DFT results

We ran r²SCAN ΔSCF on r²SCAN+rVV10 geometries on a surface Hf atom (bonded to 4 O and 2 F, and to O of the adsorbate; 3.3 Å below the adsorbate-free surface's top heavy atom) beside intact adsorbed hexafluoroacetylacetone (enol) on F/a-HfO₂ at 6.7 F atoms nm⁻² (coverage 0.84 per nm²) (remark: its lab check passed, but had no case like this; one small patch, and a learned potential made the glass; the surface is metastable, as it has a lower form; its calibration, in a metal, may not carry over; a bond of the surface opens; less sure for a transition metal in a compound) and found that its E_B(Hf 4f7/2) (adsorbate-free surface E_vac = 0, calibrated to one experimental line) is 22.80 eV.